{"compound": "CsH3Na2", "space_group": "Immm", "system": "(010) facet, 9.5 Å thick", "method": "BLYP+SOC", "remark": "doubtful: it includes the strain energy of another functional's geometry", "specific surface energy [J/m^2]": 0.1}
{"compound": "F14Sr4Zn3", "space_group": "P-62m", "method": "PBEsol", "effective mass of electrons [m₀]": 0.55}
{"compound": "CoAgAl2", "space_group": "I-4m2", "system": "Cu substituting for Co, 1 in 9", "method": "LDA", "near-Fermi-level density of states (DOS, window half-width ≈ 0.4 eV) [states/eV per atom]": 0.396}
{"compound": "Ti2Co6B", "space_group": "Fm-3m", "method": "r²SCAN", "remark": "doubtful", "near-Fermi-level density of states (DOS, window half-width ≈ 0.4 eV) [states/eV per atom]": 0.364, "degree of spin polarisation around EF [%]": -49.45, "maximum local spin moment [μB]": 0.792}